Computed values

Cs2NiAs2 (space group Cmcm, No. 63)
functional: r2SCAN+rVV10
volume: 31.2 Å³ per atom

Ru2Rh3Pt (space group Cmcm, No. 63)
functional: r²SCAN
electrons per atom (filled shells, Ru 4d): 7.1
band centre from the Fermi level (filled shells, Ru 4d): -3.27 eV
electrons per atom (filled shells, Rh 4d): 8.1
band centre from the Fermi level (filled shells, Rh 4d): -3.19 eV
electrons per atom (filled shells, Pt 5d): 8.8
band centre from the Fermi level (filled shells, Pt 5d): -4.05 eV

Sc2Ni2Ga3 (space group C2/m, No. 12)
functional: r²SCAN
quadrupole coupling size (Ni): 9.20 MHz
highest NQR line (Ni): 4.81 MHz

Ba3SrAu3 (space group P2_1/m, No. 11)
functional: r²SCAN
plasma frequency: 2.17 eV
rms Fermi velocity: 3.37 ×10⁵ m/s
resistivity times mean free path: 37.3 ×10⁻¹⁶ Ω m²
lowest plasma frequency: 1.67 eV
highest plasma frequency: 2.45 eV
resistivity times mean free path along best axis: 31.0 ×10⁻¹⁶ Ω m²

Zr4Co7Ga6 (space group Im-3m, No. 229)
functional: r²SCAN
states at the Fermi level per eV per atom of its element (Zr 4d): 0.56
states at the Fermi level per eV per atom of its element (Co 3d): 0.63
states at the Fermi level per eV per atom of its element (Ga 4s): 0.018
states at the Fermi level per eV per atom of its element (Ga 4p): 0.31

VRhPdCu (space group P4mm, No. 99)
functional: r²SCAN
net magnetic moment: 0.00 μB per atom

Ca2Ni2Si (space group Fdd2, No. 43)
functional: r²SCAN
states at the Fermi level: 0.38 per eV per atom

Cu2Fe3V(PO4)6 (space group P1, No. 1)
functional: r2SCAN+U
magnetisation: 0.14 T

Ce2CoRu (space group Pmmn, No. 59)
functional: r²SCAN
colour CIELAB (L*): 77
colour CIELAB (a*): 5
colour CIELAB (b*): 5
colour CIELAB (C*): 7

Na3InCr2O6 (space group C2/m, No. 12)
functional: r2SCAN+U
volume: 10.9 Å³ per atom

Fe2SeS3 (space group Pm)
functional: r²SCAN
shear modulus: 124 GPa
Young's modulus: 289 GPa
Poisson ratio: 0.17
density: 5.58 g/cm³
hydrostatic bulk modulus: 145 GPa
universal anisotropy index: 0.22

C34H20 (space group C2, No. 5)
functional: r2SCAN+rVV10 shifted to the HSE06 gap
refractive index at 589 nm (along b): 1.71
refractive index at 589 nm (at 21° from c): 2.16
refractive index at 589 nm (at 18° from a): 2.32

SrCaNi4Sn2 (space group P-6m2, No. 187)
functional: r²SCAN
wavelength (dip in reflectance): 600 nm
reflectance (dip in reflectance): 42 %

Ag2NbF8 (space group C2/m, No. 12)
functional: HSE
computed gap of one spin: 4.26 eV

YAg3Sc2S6 (space group C2/m, No. 12)
functional: r²SCAN
hole mass (at 12° from c): 0.48 m_e
hole mass (along b): 1.2 m_e
hole mass (at 12° from the normal to the bc plane): 4.0 m_e

Mn2Ga2Se5 (space group P-3m1, No. 164)
functional: r2SCAN+rVV10
shear modulus: 21.7 GPa
Young's modulus: 55.4 GPa
Poisson ratio: 0.28
density: 5.20 g/cm³
hydrostatic bulk modulus: 39.4 GPa
universal anisotropy index: 0.90

RaVS3 (space group Cmc2_1, No. 36)
functional: r²SCAN
mean electron effective mass: 3.90 electron masses

RaGdCuTe3 (space group Cmcm, No. 63)
functional: r2SCAN+rVV10
computed least direct gap: 1.19 eV
computed band gap with spin-orbit coupling: 0.69 eV

NiTe2O5 (space group Pnma)
functional: r2SCAN+U
electron mass (along b): 1.1 m_e
electron mass (along a): 1.6 m_e
electron mass (along c): 8.2 m_e

C12H12Br2CuN2O3 (space group P-1, No. 2)
functional: r2SCAN+rVV10
electrons per atom (filled shells, C 2p): 2.5
band centre from the valence band top (filled shells, C 2p): -5.79 eV
electrons per atom (filled shells, O 2p): 4.9
band centre from the valence band top (filled shells, O 2p): -3.40 eV
electrons per atom (filled shells, Br 4p): 4.9
band centre from the valence band top (filled shells, Br 4p): -3.31 eV

Y5In2Ge2 (space group Cmce, No. 64)
functional: r²SCAN
electrons per atom (filled shells, Ge 4s): 1.4
band centre from the Fermi level (filled shells, Ge 4s): -8.32 eV
electrons per atom (filled shells, Ge 4p): 3.1
band centre from the Fermi level (filled shells, Ge 4p): -2.15 eV

CeRhSn (space group P-62m, No. 189)
functional: r²SCAN
log moment slope with log volume: 3.51
hydrostatic bulk modulus: 101 GPa

NiRh6Ga (space group C2/m, No. 12)
functional: r²SCAN
states at the Fermi level: 0.90 per eV per atom

DyIrIn (space group P-62m, No. 189)
functional: r²SCAN
interband ε2 (3 eV): 17
interband ε2 (5 eV): 8.3